Computed values

crystal & space group & system & theory & remark & result \\
\hline
CsCo$_{2}$S$_{2}$ & I4/mmm & - & HSE06 & - & largest atomic spin magnetic moment 2.299 Bohr magnetons \\
delafossite LaCuO$_{2}$ & R-3m & Cr incorporated on the Cu sublattice, substituted fraction x = 1/8 & LDA & doubtful: differences from other cells or methods may come from unequal k-meshes, smearings or other settings & largest atomic spin magnetic moment 4.525 Bohr magnetons \\
Cs2CeI6 & #225 & - & HSE06 & - & calculated band gap 1.85 eV \\
Mg3Zr2 & R-3m & - & r²SCAN & - & electronic DOS in a window of about ±0.4 eV centered on the Fermi energy 0.705 states/eV per atom \\